Formula; Case; Functional; Remark; Result
Si(111) with a monolayer of hydrogen (one H bound to each top Si); reaction Si-H* + AlMe2(OiPr) → Si-AlMe(OiPr)* + CH4 (ligand exchange on a hydrogen-ended surface), simulation box cross-sectional area: 1.15 nm2; RPBE//r2SCAN+rVV10; not checked against measurements; "ΔE_ads of the pre-reaction complex (negative when bound) 0.39 eV; final-state energy with the by-product desorbed, referenced to the isolated reactants -0.28 eV; net energy change for adsorption plus surface reaction, starting from separated reactants and excluding product desorption -0.06 eV; desorption energy of the gas-phase product -0.22 eV"
α-cristobalite SiO₂(101) with 4.9 single Si-OH groups per nm²; etch step (*O)3SiF + HF(g) → (*O)2SiF2 + *OH (HF breaking the Si-O back bond), periodic surface cell, 1.63 nm² in area; r2SCAN+rVV10; not checked against measurements; "ΔE_ads before reaction (negative if bound) -0.67 eV; energy change from the separated reactants to the product 0.05 eV; reaction energy ΔE = E(product) − E(separated reactants), most favorable site found -0.47 eV"